* Cs1 H2 S2 Tl1 (space group I4/m): r²SCAN+rVV10 shifted to the HSE06 gap ordinary refractive index at 589 nm 2.31, nc(589 nm) 2.27
* O6 Rh1 Y3 (space group R-3): r²SCAN shifted to the HSE06 gap ordinary refractive index at 589 nm 2.09, nc(589 nm) 2.04
* Ga2 Pb1 S4 (space group Fddd): r²SCAN shifted to the HSE06 gap real part of the refractive index for E ∥ a at 589 nm 2.70, refractive index n along [010] at λ = 589 nm 2.77, nc(589 nm) 2.68
* Co2 O24 P6 Ti3 W1 (space group R3): r²SCAN+U shifted to the HSE06 gap ordinary refractive index at 589 nm 1.88, nc(589 nm) 0.71
* F8 Hf1 V2 (space group C2/m): r²SCAN+U shifted to the HSE06 gap refractive index n for 589 nm light polarised almost normal to the a–b plane 1.55, refractive index n along [010] at λ = 589 nm 1.59, refractive index at 589 nm in a direction 4° from the a axis 1.60
* Cl6 In1 Na1 Np1 (space group P-31c): r²SCAN+rVV10 shifted to the HSE06 gap ordinary refractive index at 589 nm 2.23, nc(589 nm) 2.27
* FrMnCmSe3 (space group Cmcm): r²SCAN+rVV10 shifted to the HSE06 gap real part of the refractive index for E ∥ a at 589 nm 2.49, refractive index n along [010] at λ = 589 nm 2.28, nc(589 nm) 2.52
* Mn1 O24 P6 Sb3 (space group P1): r²SCAN+U shifted to the HSE06 gap refractive index at 589 nm in a direction 57° from the b axis 1.64, refractive index at 16° from [001] at a wavelength of 589 nm 1.67, refractive index at 589 nm in a direction 15° from the a axis 1.68
* selenium (Se) (space group C2221): r²SCAN+rVV10 shifted to the HSE06 gap real part of the refractive index for E ∥ a at 589 nm 3.55, refractive index n along [010] at λ = 589 nm 3.03, nc(589 nm) 3.73 [experiment: Se (trigonal, P3121): refractive index 2.79 (single crystal, at 1060 nm, in the basal plane, 296 K), refractive index 3.41 (single crystal, at 10600 nm, along c, 296 K)]
* NiTeO2 (space group P1): r²SCAN+U shifted to the HSE06 gap refractive index at 589 nm in a direction 46° from the b axis 2.34, refractive index at 34° from [001] at a wavelength of 589 nm 2.50, refractive index at 589 nm in a direction 44° from the a axis 2.56
* C20H10F8O4 (space group P-1): r²SCAN+rVV10 shifted to the HSE06 gap refractive index at 589 nm in a direction 48° from the a axis 1.66, refractive index at 589 nm in a direction 23° from the b axis 1.82, refractive index at 27° from [001] at a wavelength of 589 nm 1.98
* Cs3MoF7 (space group P4/mbm): r²SCAN+U shifted to the HSE06 gap ordinary refractive index at 589 nm 1.58, nc(589 nm) 1.59
* Bi1 Hg2 K3 O6 (space group C2/m): r²SCAN shifted to the HSE06 gap refractive index at 38° from [001] at a wavelength of 589 nm 1.99, refractive index n along [010] at λ = 589 nm 2.05, refractive index at 589 nm in a direction 26° from the a axis 2.25
* Ce1 N6 Sr3 Th2 (space group C2/m): r²SCAN shifted to the HSE06 gap n(589 nm, E ⊥ ab) 2.79, real part of the refractive index for E ∥ a at 589 nm 3.27, refractive index n along [010] at λ = 589 nm 3.28
* O5 Se1 Ti1 (space group C2/c): r²SCAN shifted to the HSE06 gap refractive index at 589 nm in a direction 28° from the a axis 1.92, refractive index n along [010] at λ = 589 nm 2.03, refractive index at 29° from [001] at a wavelength of 589 nm 2.14
* Br6 K2 Ru1 Tl1 (space group P-1): r²SCAN+rVV10 shifted to the HSE06 gap refractive index at 589 nm in a direction 56° from the a axis 1.99, refractive index at 589 nm in a direction 35° from the a axis 2.23, refractive index at 27° from [001] at a wavelength of 589 nm 2.32
* Ba2 Cl1 P7 (space group P21/m): r²SCAN+rVV10 shifted to the HSE06 gap refractive index at 21° from [001] at a wavelength of 589 nm 2.82, refractive index at 589 nm in a direction 27° from the a axis 2.87, refractive index n along [010] at λ = 589 nm 2.95
* Ce1 Hf7 O16 (space group P-1): r²SCAN shifted to the HSE06 gap refractive index at 38° from [001] at a wavelength of 589 nm 2.08, refractive index at 589 nm in a direction 39° from the a axis 2.13, refractive index at 589 nm in a direction 37° from the b axis 2.15
* Ca1 Cl8 Na2 Np1 (space group P2/m): r²SCAN+rVV10 shifted to the HSE06 gap refractive index at 589 nm in a direction 36° from the a axis 1.72, refractive index n along [010] at λ = 589 nm 1.75, refractive index at 39° from [001] at a wavelength of 589 nm 1.76
* rubidium lead bromide (RbPbBr3) (space group Pnma): r²SCAN+rVV10 shifted to the HSE06 gap real part of the refractive index for E ∥ a at 589 nm 2.05, refractive index n along [010] at λ = 589 nm 2.13, nc(589 nm) 2.09
* Cu4O3 (space group I41/amd): r²SCAN shifted to the HSE06 gap ordinary refractive index at 589 nm 2.80, nc(589 nm) 2.96
* Cr2 O8 Pd1 Rb1 (space group P-3): r²SCAN shifted to the HSE06 gap ordinary refractive index at 589 nm 2.99, nc(589 nm) 2.38
* C13H9CuN3O3S2 (space group P-1): r²SCAN+rVV10 shifted to the HSE06 gap refractive index at 589 nm in a direction 36° from the a axis 1.72, refractive index at 49° from [001] at a wavelength of 589 nm 2.02, refractive index at 41° from [001] at a wavelength of 589 nm 2.17
* F6 Pd1 Sr2 (space group Cmce): r²SCAN shifted to the HSE06 gap real part of the refractive index for E ∥ a at 589 nm 1.58, refractive index n along [010] at λ = 589 nm 1.54, nc(589 nm) 1.54
* Ag6 At1 Cl5 (space group C2/m): r²SCAN shifted to the HSE06 gap + spin-orbit coupling refractive index (589 nm, nearly ⊥ bc plane) 2.33, refractive index n along [010] at λ = 589 nm 2.34, refractive index at 4° from [001] at a wavelength of 589 nm 2.37
* C17H12F12N12 (space group I-4): r²SCAN+rVV10 shifted to the HSE06 gap ordinary refractive index at 589 nm 1.65, nc(589 nm) 1.57
* C24H16N8O12 (space group P-1): r²SCAN+rVV10 shifted to the HSE06 gap refractive index at 589 nm in a direction 48° from the a axis 1.48, refractive index at 11° from [001] at a wavelength of 589 nm 2.00, refractive index at 589 nm in a direction 43° from the a axis 2.14
* Cr2TiO4 (space group I41/amd): r²SCAN+U shifted to the HSE06 gap ordinary refractive index at 589 nm 2.27, nc(589 nm) 2.23
* Al1 Ga1 Mg1 Se3 Te1 (space group P1): r²SCAN+rVV10 shifted to the HSE06 gap refractive index at 589 nm in a direction 41° from the b axis 2.59, refractive index at 589 nm in a direction 49° from the a axis 2.62, refractive index at 38° from [001] at a wavelength of 589 nm 2.66
* Eu1 O7 Sc1 Si2 (space group C2): r²SCAN shifted to the HSE06 gap refractive index at 21° from [001] at a wavelength of 589 nm 1.72, refractive index n along [010] at λ = 589 nm 1.79, refractive index at 589 nm in a direction 33° from the a axis 1.81
* Ho1 Rb2 Se4 Y1 (space group P2/m): r²SCAN+rVV10 shifted to the HSE06 gap n(589 nm, E ⊥ ab) 2.31, refractive index n along [010] at λ = 589 nm 2.44, real part of the refractive index for E ∥ a at 589 nm 2.44
* C26H28CoN6O8 (space group P-1): r²SCAN+rVV10 shifted to the HSE06 gap refractive index at 589 nm in a direction 27° from the b axis 1.59, refractive index at 589 nm in a direction 35° from the a axis 1.77, refractive index at 35° from [001] at a wavelength of 589 nm 1.92